Q³ α-cristobalite SiO2(101) surface (4.9 SiOH nm⁻²), band of the rock of CH3 bonded to Si (the higher in wavenumber of 2 such; 4 modes per cell) at the reacting site after the step O-H* + SiMe3(NC4H8) → O-SiMe2(NC4H8)* + CH4, cell area 1.6 nm² / r2SCAN+rVV10 (remark: such values missed their lab check in r2SCAN+rVV10; the product may have lower forms) / ω_harm (intensity-weighted mean) 849 cm⁻¹